Crystal	Space group	measured	Functional	Result
trigonal Sc<sub>8</sub>Au<sub>2</sub>C<sub>3</sub>N<sub>3</sub>	P-3m1, trigonal	-	r2SCAN	theoretical VBM–CBM gap 0.0 eV
trigonal CePdF<sub>6</sub>	P-31c, trigonal	-	r2SCAN	number of electrons in occupied 5d states per Ce atom 1.1; band center ε_5d − E<sub>VBM</sub> of occupied Ce states -4.20 eV; number of electrons in occupied 4f states per Ce atom 0.8; band center ε_4f − E<sub>VBM</sub> of occupied Ce states -2.66 eV; number of electrons in occupied 4d states per Pd atom 8.2; band center ε_4d − E<sub>VBM</sub> of occupied Pd states -1.53 eV
orthorhombic ordered Hf<sub>0.5</sub>Ti<sub>0.5</sub>O<sub>2</sub>	Cmmm, orthorhombic	Hf0.5Ti0.5O2 (orthorhombic, Pbcn): optical gap = 3.42 eV (film, annealed, indirect allowed transition, XPS Hf:Ti 0.38:0.62, optical absorption)	HSE06	theoretical E<sub>g</sub> (direct) 3.88 eV; theoretical band-gap energy (incl. SOC) 3.74 eV; theoretical direct gap E<sub>g</sub>,dir with spin-orbit coupling included 3.88 eV
trigonal Ag<sub>2</sub>RhBr<sub>6</sub>	P-31m, trigonal	-	r2SCAN+rVV10	Ag 4d projected DOS at the Fermi level (states/eV per Ag atom) 0.98; Rh 4d projected DOS at the Fermi level (states/eV per Rh atom) 0.63; Br 4p projected DOS at the Fermi level (states/eV per Br atom) 0.81
Te	R-3	-	r2SCAN+rVV10	elastic stiffness C15 -6.9 GPa
tetragonal Sc<sub>5</sub>Ru<sub>4</sub>Ge	P4/mmm, tetragonal	-	r2SCAN	elastic stiffness C11 244 GPa; elastic stiffness C12 86.7 GPa; elastic stiffness C13 91.1 GPa; elastic stiffness C33 215 GPa; elastic stiffness C44 52.9 GPa; elastic stiffness C66 51.7 GPa
CuAsO4	C2/c	-	r2SCAN	V<sub>zz</sub> at the Cu nucleus -15.6 ×10²¹ V/m²; η<sub>Q</sub>(Cu) 0.05; size of the Cu NMR quadrupolar coupling C<sub>Q</sub> 83.0 MHz; highest NQR transition frequency for Cu 41.5 MHz; V<sub>zz</sub> at the As nucleus -2.44 ×10²¹ V/m²; η<sub>Q</sub>(As) 0.60
orthorhombic ordered Sr<sub>0.5</sub>Ca<sub>0.5</sub>Al	Amm2, orthorhombic	-	r2SCAN	interband ε<sub>2</sub> at 0.5 eV 25; interband ε<sub>2</sub> at 0.75 eV 21; interband ε<sub>2</sub> at 1 eV 23; interband ε<sub>2</sub> at 1.25 eV 23; interband ε<sub>2</sub> at 1.5 eV 16; interband ε<sub>2</sub> at 2 eV 13
monoclinic ordered Ba<sub>0.5</sub>Sr<sub>2.5</sub>Au<sub>2</sub>	C2/m, monoclinic	-	r2SCAN	average Bader volume of Ba 30.5 Å3; average Bader volume of Sr 26.8 Å3; average Bader volume of Au 44.6 Å3
tetragonal TaV<sub>2</sub>Au<sub>2</sub>	I4/mmm, tetragonal	-	r2SCAN	real part of the dielectric function at 633 nm 6.6; Im(ε) at 633 nm 28
orthorhombic CaAl<sub>3</sub>	Pmmn, orthorhombic	-	r2SCAN	interband ε<sub>2</sub> at 0.5 eV 47; interband ε<sub>2</sub> at 0.75 eV 29; interband ε<sub>2</sub> at 1 eV 38; interband ε<sub>2</sub> at 1.25 eV 44; interband ε<sub>2</sub> at 1.5 eV 36; interband ε<sub>2</sub> at 2 eV 28
orthorhombic Ca<sub>7</sub>Ga<sub>3</sub>N<sub>2</sub>	Cmmm, orthorhombic	-	r2SCAN	cell volume per atom 23 Å³/atom
Ta2NbAu2	I4/mmm	-	r2SCAN	modulus of rigidity 70.6 GPa; modulus of elasticity 190 GPa; Poisson's ratio σ 0.34; ρ 16 g/cm³; inverse volume compressibility 203 GPa; universal anisotropy index A^U 0.56
TlCaRhF6	Imma	-	r2SCAN	splitting of the top two valence bands 0.11 eV
BaSnTeO6	P312	-	HSE06	theoretical E<sub>g</sub> (direct) 4.65 eV; theoretical band-gap energy (incl. SOC) 4.56 eV; theoretical direct gap E<sub>g</sub>,dir with spin-orbit coupling included 4.63 eV
Cs3Rh2H9	P63/mmc	-	r2SCAN	ΔE<sub>f</sub> -0.4 eV atom⁻¹